First-principles data

Formula & Symmetry & Case & Method & Remark & Result \\
\hline
BaP8 & P-1 & P vacancy, site 2i at 0.1 0.38 0.67, in the growth that favours it most & r2SCAN with HSE06 band edges & further charges may be stable & ΔE_f(q = +1) with the Fermi energy at the VBM 0.55 eV; ΔE_f(q = 0) with the Fermi energy at the VBM 1.01 eV; ΔE_f(q = -1) with the Fermi energy at the VBM 1.62 eV \\
CHKN2 (potassium hydrogen cyanamide) & No. 19 & (011) slab, top layer H, then H and N, from the bulk band edges & HSE06 & - & E_vac − E_CBM 0.3 eV \\
CrMnK3O8 & No. 160 & Mn self-interstitial (Mn_i), at the chemical potentials of the host's decomposition phases & r2SCAN with HSE06 band edges & further charges may be stable & E_form (E_F at midgap) 2.98 eV \\
CsOH·3H2O & No. 14 & Cl at the O position (Cl_O), Wyckoff position 4e (0.0, 0.71, 0.1), at the chemical potential limit most favorable to the defect & r2SCAN+rVV10 with HSE06 band edges & - & ΔE_f(q = +1) with the Fermi energy at the VBM -2.33 eV; ΔE_f(q = -1) with the Fermi energy at the VBM 6.10 eV \\